First-principles data

With PBEsol on r2SCAN+rVV10 geometries, we obtain for a Pca2_1 ZrO₂ (101) slab in vacuum (8 cation layers) (polar c axis, 3 O replaced by NH per 37 Å² cell on each surface, faces labeled by the as-cut polarization) (remark: not checked against measurements; the film left that phase as it relaxed, and what it became depends on the search; sensitive to the arrangement of H) a vacuum level at the polarization's positive face minus that at its negative face of 0.00 eV. With HSE06 on r2SCAN+rVV10 geometries, we obtain for a Pca2_1 HfO₂ (111) slab in vacuum (3 cation layers) (polar axis along c, 4 H₂O adsorbed on each surface per 45 Å² cell) (remark: not checked against measurements; some molecules are loosely bound and turn easily; sensitive to the arrangement of H) a vacuum level at the polarization's positive face minus that at its negative face of -2.55 eV and a change in ionisation energy from the bare film (from the bulk band edge, mean of both faces) of -0.63 eV. With LDA on r2SCAN+rVV10 geometries, we obtain for a free-standing (101) film of 8 cation layers cut from polar orthorhombic (Pca21) Hf0.5Zr0.5O2 (polar axis c, Hf and Zr in alternate planes, with 1 × (O replaced by N on the positive face and H⁺ added on the negative face) per 37 Å² cell) (remark: not checked against measurements; sensitive to the arrangement of H) a vacuum level at the polarization's positive face minus that at its negative face of 0.33 eV. With HSE06 on r2SCAN+rVV10 geometries, we obtain for a (0001) slab in vacuum with 3 cation layers cleaved from bulk wurtzite AlN (space group P6_3mc) ((2×2) cell, OH⁻(ads) on the (+) face, H⁺(ads) on the (−) face, 3 of each per 33 Å²) (remark: not checked against measurements; sensitive to the arrangement of H) a vacuum level at the polarization's positive face minus that at its negative face of 0.85 eV.